Simulation summary

Q: What does PBEsol+SOC give for RbAmCO5 in P63/mmc (remark: doubtful)?
A: The DOS within ~0.4 eV of E_F is 0.472 states/eV per atom.